amorphous InGaZnO4 of low density (4.75 g/cm³), Ga atom (bonded to 4 O; 3.46 Å from the defect) at interstitial H (charge -1; as a hydroxyl; nearest metals Zn at 2.3 Å, Ga at 2.3 Å, In at 2.6 Å, In at 2.8 Å and In at 2.8 Å)
functional: HSE06 on r2SCAN geometries
remark: such values missed their lab check; a learned potential made the glass; it may ionize in a larger cell; metals trap two of the electrons, and in HSE06 such forms are almost never as stable as charge +1; includes a lasting rearrangement of the glass
C_Q(⁷¹Ga): 26.7 MHz